{"formula": "Nb2RuPd6", "sg": "C2/m", "xc": "r²SCAN", "Re(ε) at 633 nm": 2.1, "dielectric loss factor ε″ at 633 nm wavelength": 33}
{"formula": "Ca4FeGa3O10", "sg": "P21/c", "xc": "r2SCAN+U", "calculated min. direct gap [eV]": 2.64}
{"formula": "Pd2Au3Sn2", "sg": "C2/m", "xc": "r²SCAN", "Pd 4d orbital occupancy per atom": 9.4, "occupied Pd 4d band center relative to the Fermi level [eV]": -2.88, "Au 5d orbital occupancy per atom": 9.7, "occupied Au 5d band center relative to the Fermi level [eV]": -4.81, "Sn 5s orbital occupancy per atom": 1.5, "occupied Sn 5s band center relative to the Fermi level [eV]": -7.60}
{"formula": "SnSbAs2", "sg": "Cm", "xc": "r2SCAN+rVV10", "volume-normalized absorption cross section of a small nanosphere in water (400–700 nm) [μm²/μm³]": 6.6, "volume-normalized absorption cross section of a small nanosphere in water (700–1350 nm) [μm²/μm³]": 2.2}
{"formula": "KCuVCl6", "sg": "C2", "xc": "r2SCAN+U+rVV10", "magnetic moment at the Cu site [μB]": -0.58, "magnetic moment at the V site [μB]": 1.71}
{"formula": "Ba4Y2Cu5PdO14", "sg": "Pmmm", "xc": "r²SCAN", "magnetic moment at the Pd site [μB]": 0.33}
{"formula": "Ca2Sc2Si2O", "sg": "I4/mmm", "xc": "r²SCAN", "ρλ product along the least favorable axis [×10⁻¹⁶ Ω m²]": 162}
{"formula": "NaNb6O15F", "sg": "Amm2", "xc": "r²SCAN", "Nb 4d orbital occupancy per atom": 2.4, "occupied Nb 4d band center relative to the valence band maximum [eV]": -3.96, "O 2p orbital occupancy per atom": 4.8, "occupied O 2p band center relative to the valence band maximum [eV]": -2.52, "F 2p orbital occupancy per atom": 5.5, "occupied F 2p band center relative to the valence band maximum [eV]": -6.58}
{"formula": "SrAuGe3", "sg": "I4mm", "xc": "r²SCAN", "minimum Au–Ge interatomic distance [Å]": 2.56, "minimum Sr–Ge interatomic distance [Å]": 3.40}
{"formula": "Ba6InI5", "sg": "C2/m", "xc": "r2SCAN+rVV10", "N_5d(EF) of Ba in states/(eV·Ba atom)": 0.66, "N_5s(EF) of In in states/(eV·In atom)": 0.002, "N_5p(EF) of In in states/(eV·In atom)": 0.36, "N_5p(EF) of I in states/(eV·I atom)": 0.035}
{"formula": "BaPtAs2", "sg": "P2/m", "xc": "r2SCAN+rVV10", "volume-normalized absorption cross section of a small nanosphere in water (400–700 nm) [μm²/μm³]": 13, "volume-normalized absorption cross section of a small nanosphere in water (700–1350 nm) [μm²/μm³]": 2.5}
{"formula": "Cs2CdFe(CN)6", "sg": "Fm-3m", "xc": "r²SCAN", "calculated dE_g^dir/d ln V [eV]": -6.35, "bulk modulus (K) [GPa]": 54.2}
{"formula": "Cs2PrBiS4", "sg": "P2/m", "xc": "r2SCAN+rVV10 shifted to the HSE06 gap", "remark": "4f levels left out", "optical absorption edge at 1 μm⁻¹ (direct transitions only) [eV]": 3.05, "calculated optical absorption onset relative to Eg [eV]": 0.45, "optical absorption edge at 10 μm⁻¹ (direct transitions only) [eV]": 3.47, "optical absorption coefficient for vertical transitions at a wavelength of 589 nm [per μm]": 0.00, "theoretical maximum power conversion efficiency of a 0.5 μm thick solar cell from direct absorption [%]": 3.6}
{"formula": "Rb2SrCeTe4", "sg": "P2/m", "xc": "HSE", "calculated min. direct gap [eV]": 1.41, "calculated band gap including spin-orbit coupling [eV]": 0.89, "calculated Eg^dir (with SOC) [eV]": 1.13}
{"formula": "Sr2YFeO5", "sg": "Cmc2_1", "xc": "r2SCAN+U", "energy separation to the next valence band of the same spin [eV]": 0.05}
{"formula": "Fr2LuInI6", "sg": "Fm-3m", "xc": "r2SCAN+rVV10 shifted to the HSE06 gap", "static refractive index n(0)": 2.05, "high-frequency dielectric constant": 4.22, "index of refraction at 589 nm": 2.17, "reciprocal dispersive power": 11, "optical absorption edge at 1 μm⁻¹ (direct transitions only) [eV]": 3.07, "calculated optical absorption onset relative to Eg [eV]": 0.05}
{"formula": "Tb2HfS5", "sg": "Pnma", "xc": "r²SCAN", "elastic tensor component C11 [GPa]": 135, "elastic tensor component C12 [GPa]": 71.0, "elastic tensor component C13 [GPa]": 55.2, "elastic tensor component C22 [GPa]": 178, "elastic tensor component C23 [GPa]": 62.8, "elastic tensor component C33 [GPa]": 154}
{"formula": "VNi4Al3", "sg": "P4/mmm", "xc": "r²SCAN", "ρλ product along the least favorable axis [×10⁻¹⁶ Ω m²]": 14.2}
{"formula": "C2H6MnO6S", "sg": "Fddd", "xc": "r2SCAN+U+rVV10", "Vzz at the S nucleus [×10²¹ V/m²]": -0.42, "EFG asymmetry (S)": 0.33, "S quadrupolar coupling constant CQ (absolute value) [MHz]": 0.701, "maximum sulfur nuclear quadrupole resonance (NQR) frequency [MHz]": 0.357}
{"formula": "Sr2Pt7Ga12", "sg": "P-6", "xc": "r²SCAN", "minimum Pt–Ga interatomic distance [Å]": 2.53, "minimum Sr–Ga interatomic distance [Å]": 3.20, "minimum Sr–Pt interatomic distance [Å]": 3.24}
{"formula": "CaLaFeMoO6", "sg": "Pc", "xc": "r²SCAN", "Curie temp. [K]": 404, "T_ord (mean field) [K]": 566, "Curie–Weiss temperature [K]": -303, "magnon bandwidth W [meV]": 208, "Dsw [meV Å²]": 489, "exchange stiffness parameter [pJ/m]": 4.8}
{"formula": "Ca4Ni3Zn", "sg": "Pmm2", "xc": "r²SCAN", "CIE 1976 lightness": 78, "a* value": 0.00, "color parameter b*": -1, "chroma (C*ab)": 1}
{"formula": "Rb4Ce3HfSe8", "sg": "R-3m", "xc": "r2SCAN+rVV10", "Ce-projected spin moment magnitude from a calculation with spin-orbit coupling [μB]": 1.06, "Hf-projected spin moment magnitude from a calculation with spin-orbit coupling [μB]": 0.18, "total spin magnetization with SOC [μB per formula unit]": 3.83}
{"formula": "Fr2KCrF6", "sg": "Fm-3m", "xc": "r2SCAN+U", "magnetic moment at the Cr site [μB]": 2.42}
{"formula": "La4YP5", "sg": "I4/m", "xc": "HSE", "calculated band gap [eV]": 0.00}
{"formula": "CeOs2B2", "sg": "Fddd", "xc": "r²SCAN", "CIE 1976 lightness": 76, "a* value": 1, "color parameter b*": 0.00, "chroma (C*ab)": 1}
{"formula": "LaCuAsP", "sg": "I4/mmm", "xc": "r²SCAN", "Cu quadrupolar coupling constant CQ (absolute value) [MHz]": 3.77, "maximum copper nuclear quadrupole resonance (NQR) frequency [MHz]": 1.88, "Vzz at the As nucleus [×10²¹ V/m²]": -32.2, "EFG asymmetry (As)": 0.23, "As quadrupolar coupling constant CQ (absolute value) [MHz]": 242, "maximum arsenic nuclear quadrupole resonance (NQR) frequency [MHz]": 122}
{"formula": "RuO2 (ruthenia)", "sg": "Pa-3", "xc": "r²SCAN", "Ru 4d orbital occupancy per atom": 6.0, "occupied Ru 4d band center relative to the Fermi level [eV]": -3.09, "O 2p orbital occupancy per atom": 4.8, "occupied O 2p band center relative to the Fermi level [eV]": -4.90}
{"formula": "Y2Pd4AuGe3", "sg": "P-4m2", "xc": "r²SCAN", "Vzz at the Y nucleus [×10²¹ V/m²]": 3.75, "EFG asymmetry (Y)": 0.40}
{"formula": "Na6P4O10·4H2O", "sg": "P-1", "xc": "r²SCAN", "H 1s orbital occupancy per atom": 0.4, "occupied H 1s band center relative to the valence band maximum [eV]": -7.89, "P 3p orbital occupancy per atom": 1.8, "occupied P 3p band center relative to the valence band maximum [eV]": -5.66, "O 2p orbital occupancy per atom": 5.1, "occupied O 2p band center relative to the valence band maximum [eV]": -3.72}
{"formula": "Co(BC4N4)2·2H2O", "sg": "C2", "xc": "HSE", "calculated min. direct gap [eV]": 4.55}
{"formula": "SrTb2S4", "sg": "Pnma", "xc": "r²SCAN", "average partial charge on strontium by Bader partitioning [e]": 1.56, "average partial charge on terbium by Bader partitioning [e]": 1.97, "average partial charge on sulfur by Bader partitioning [e]": -1.38}